DFT results

rev-vdW-DF2 run on elementary step CHCHCH* + * → CHCHC* + H* on NiAl(100) with Al termination (remark: this method missed its lab check) finished: activation barrier from the adsorbed reactant = 2.05 eV
r2SCAN meta-GGA run on alpha-quartz GeO2, Si incorporated on the Ge sublattice, charge 0, C2 symmetry, local vibrational mode: the 2nd highest of 10 (remark: its lab check passed, but had no case like this; may lie within the host's longitudinal optical band) finished: isotope shift of the harmonic wavenumber (³⁰Si in place of ²⁸Si at the defect's Si) = -6.9 cm-1
rev-vdW-DF2 run on clean Ni(111), ordered monolayer of the carboxylic acid C13H23F3O2 (R-COOH → RCOO* + ½ H2, R = 12,12,12-trifluorododecyl), 1-molecule cell, 4.81 molecules/nm² finished: number of gauche bonds in the tails = 0 per cell, mean number of bonds to the surface = 2 per molecule, mean bond length from the molecule's O to the surface's Ni = 1.94 Å
harmonic transition-state theory on RPBE//rev-vdW-DF2 run on reaction Hf(N(CH3)2)Cp(NH)* + H* → HfCp(NH)* + HN(CH3)2* on Hf/N-terminated HfN(100) finished: log10 of the backward rate constant in s⁻¹ (300 °C, per site at unit coverages) = 7.3
HSE06 on r2SCAN geometries run on Ga2O3 with an amorphous structure, O atom (bonded to 3 Ga at 1.83 to 2.01 Å) (the highest in coupling of 5 such), pristine structure from quench run 6 (remark: such values missed their lab check; a learned potential made the glass) finished: quadrupole coupling C_Q of ¹⁷O = 6.48 MHz
HSE06 hybrid DFT run on 4H-SiC, vanadium incorporated on the Si sublattice neighboring B incorporated on the Si sublattice, most favourable atomic arrangement for each defect charge (remark: not checked against measurements) finished: transition level above valence band (0/-1) = 1.52 eV, pressure coefficient of the transition level's height above the valence band (0/-1) = 13 meV/GPa, pressure coefficient of the transition level's depth below the conduction band (0/-1) = -11 meV/GPa
r2SCAN ΔSCF on r2SCAN+rVV10 geometries run on (2×1)-reconstructed Si(100) surface with each dimer atom capped by one H, C atom (in C5H5Ni; bonded to H, 2 C and Ni; one of 5 alike) of the adsorbed product of the step Si-H* + NiCp2 → Si-Ni(C5H5)* + CpH, adsorbed at an areal density of 0.85/nm² (remark: not checked against measurements; the product may have lower forms) finished: initial-state part of the C 1s shift (relative to C bonded to 4 H in gaseous CH4) = 1.82 eV
RPBE//r2SCAN+rVV10 run on bare Ru(10-10), etch step HF(g) → F (on 1 Ru) + H (on 3 Ru) (HF breaking its H-F bond), 0.92 nm² cell (remark: not checked against measurements; its electronic state is in doubt; r2SCAN+rVV10's magnetism here may be an artefact) finished: activation barrier (from the adsorbed state) = 0.39 eV, transition-state energy (relative to the separated reactants) = 0.31 eV, reverse barrier = 0.95 eV
RPBE//rev-vdW-DF2 run on cleavage of Si3H8* into SiH3SiHSiH3* + H* on a tetragonal MoSi2(112) slab terminated by Si and pre-covered by 1.8 C6H6 per nm², cell cross-section 1.65 nm^2 finished: energy of the transition state relative to the gas-phase reactant = 1.31 eV
r2SCAN+rVV10 run on OH-terminated α-cristobalite SiO2(101) with 4.9 single Si-OH groups per nm², band of the antisymmetric B-Cl stretch of Cl bonded to B (mixed with the skeletal bend at B bonded to two Cl and O; one mode per cell) at the reacting site after the step O-H* + BCl3 → O-BCl2* + HCl, supercell cross-section 1.6 nm² (remark: such values missed their lab check in r2SCAN+rVV10; the product may have lower forms) finished: harmonic wavenumber = 924 cm-1, harmonic wavenumber with D in place of H = 915 cm-1
PBEsol ΔSCF on HSE06 geometries run on a-HfO2/a-Al2O3 stack, Hf atom (bonded to 6 O at 1.99 to 2.23 Å; 4.7 Å from the defect's centre; 1.6 Å into the amorphous HfO2 from the interface) at an O vacancy with added H (charge +3; 1.2 Å into the amorphous HfO2 from the interface) in a stack (remark: atoms' shifts narrowly missed their lab check; one small model of the interface; includes a wider rearrangement of the stack; atoms move off their sites; the passivant doesn't stay bonded at the defect; the frozen core made Hf's shifts 21% too large in test molecules) finished: core-level Hf 4f binding-energy shift (relative to the mean line inside the amorphous HfO2 without the defect) = 0.31 eV, initial-state part of the Hf 4f shift (relative to the mean line inside the amorphous HfO2 without the defect) = 0.23 eV, final-state (screening) part of the Hf 4f shift (relative to the mean line inside the amorphous HfO2 without the defect) = 0.08 eV
rev-vdW-DF2 run on Zr(cyclo[CCHCHCHCH])(N(CH3)2)3 adsorbed on Al-terminated D023-ZrAl3(110) finished: net Bader charge on the adsorbate = -1.46 e, work function change on adsorption (one adsorbate per 2.45 nm²) = -0.59 eV, highest harmonic wavenumber of the adsorbate = 3125 cm-1